DFT results

We ran r2SCAN meta-GGA on the (10-10) trigonal CoCuSn₂ surface (P-3m1) (6.9 Å thick film) and found that its density of electronic states g(E) within roughly 0.2 eV on either side of the Fermi level is 0.579 states/eV per atom.